Task: estimate the MS-PBEl result for the (10$\bar{1}$0) facet of intermetallic Sc$_{3}$Ru$_{2}$Ir (space group P$\bar{3}$m1) (11.7 Å slab).
Answer: calculated band-gap energy 0.0 eV

Task: estimate the HSEsol result for the (10$\bar{1}$0) facet of intermetallic V$_{2}$Mo$_{3}$Cr$_{4}$ (space group P$\bar{3}$m1) (3.6 Å slab).
Answer: calculated band-gap energy 0.0 eV